Simulation summary

bare Mo(110), reaction CF3C2H4SH → C3H4F3S* + H* (by C-H scission), 1.12 nm² cell by r²SCAN+rVV10 (remark: this method missed its lab check on barriers) → barrier height measured from the adsorbed state 0.59 eV, energy of the transition state with respect to the separated reactants -1.32 eV
MoO2Cl2 adsorbed on Ge(100)-(2×1), with one OH and one H on each dimer, and every OH on the same side of the row, coverage 0.78 per nm², intact by ωB97M-V//r²SCAN+rVV10 (remark: not checked against measurements) → ΔE_ads (negative means binding) -1.17 eV
single In atom on freestanding monolayer 1H-MoS2 with a V_Mo defect by r²SCAN+rVV10 (remark: this method missed its lab check) → E_ads at the most favorable site, referenced to the isolated atom, positive for binding 5.03 eV, E_TS − E_free atom for penetration through the sheet -3.24 eV, relative energy of the deepest site (zero: In atom in its bulk) -2.39 eV, energy relative to bulk In at the transition state for passing through -0.60 eV, energy of the lowest-energy site referenced to the adatom on the pristine sheet -3.63 eV, transition-state energy for passing through the sheet, relative to an adatom on the pristine sheet -1.84 eV
AlN(0001) with three NH2 and one NH3 per four surface Al atoms, dichlorobis(cyclopentadienyl)hafnium adsorbed, lateral cell area: 1.00 nm² by ωB97M-V//r²SCAN+rVV10 (remark: not checked against measurements; the polar slab has an unscreened field) → molecular ΔE_ads (negative for binding) -0.88 eV
GaInZnO4 (R3m, rhombohedral), Se_O defect, at the 3a Wyckoff position, nearest neighbours 1 Ga + 3 Zn, d_avg = 1.98 Å, Δμ_i = 0 for all exchanged species, referenced to the pure elements by rev-vdW-DF2 with HSE06 band edges (remark: a lower state may be missing; not checked against measurements) → ΔH_f (E_F = E_VBM + E_g/2) 3.81 eV, lowest-formation-energy charge state at midgap 0.00 e
clean RuAl(110) surface, surface Ru atom (bonded to 6 Al and 4 Ru, and to O of the adsorbate; 0.1 Å above the adsorbate-free surface's top heavy atom) beside intact adsorbed SOCl2, coverage = 1.00/nm2 by r²SCAN+rVV10 (remark: partly dissociated, with a bond stretched by over 18%; at best metastable, as a reacted form is lower) → minimum bond distance r_min(Ru–Al) 2.54 Å, longest Ru-Al bond distance 2.66 Å, smallest bond length d(Ru–Ru) 2.94 Å, largest bonded Ru–Ru distance 3.11 Å, d(Ru–O_ads) 2.09 Å
(111)-oriented CdF2 surface, reaction Cd(CH3)* + F* + CH4(g) → Cd(CH3)2* + HF(g) at a top Cd atom (originally bonded to 7 F), lateral cell area of 1.50 nm² by RPBE//r²SCAN+rVV10 (remark: not checked against measurements; a state may be metastable) → reaction energy of ligand uptake 2.72 eV
aqueous C6H10NO6⁺, singlet, protonated at amine N and carboxyl O ×3; ligand, in any protonation state: nitrilotriacetate by B3LYP-D4/C-PCM with 12 explicit outer waters → avg. no. of H-bonds donated to outer H₂O 3.7, mean count of accepted hydrogen bonds from outer-sphere water 4.7
gaseous SnOF, name: fluorooxotin by binary-encounter-Bethe (BEB) theory on Hartree-Fock orbitals with an ωB97M-V threshold (remark: not checked against measurements) → electron-impact TICS at 12 eV 0.145 Å², electron-impact TICS at 15 eV 0.577 Å², electron-impact TICS at 20 eV 1.66 Å², electron-impact TICS at 30 eV 3.42 Å², electron-impact TICS at 50 eV 4.98 Å², electron-impact TICS at 70 eV 5.46 Å²
Al(110) surface carrying 1.1 adsorbed oxygen atoms per nm², with no termination before adsorption, removal of one surface atom as AlO(g), lateral cell area of 0.90 nm² by rev-vdW-DF2//r²SCAN+rVV10 (remark: not checked against measurements; an upper bound) → energy cost of removal at the easiest site found, with any ligands abstracted from the surface 4.90 eV
CH3CC adsorbed on Si-terminated PtSi(011) (axes b < a < c) by rev-vdW-DF2 (remark: this method missed its lab check) → formation energy with CH4(g) and H2(g) as reference states 3.75 eV
freestanding Hf0.5Zr0.5O2 membrane with (101) faces and 5 cation layers, derived from the tetragonal P42/nmc polymorph, uncapped, strained +3% along both in-plane axes, Hf and Zr each occupying every other cation plane, face indexed on a 3.6 × 3.6 × 5.2 Å lattice by r²SCAN+rVV10 (remark: the same calculation in HSE06 missed its lab check; it may have no barrier to the lower form; only metastable; the k-mesh can miss a band edge) → ionization energy from the bulk VBM at the positive polar surface 7.36 eV, bulk-referenced IP on the negative side of the polarization 7.48 eV